First-principles data

At the vdW-DF level, the (001) face of BaAsF (Cmcm) (film thickness 8.7 Å) shows a WF of 2.68 eV.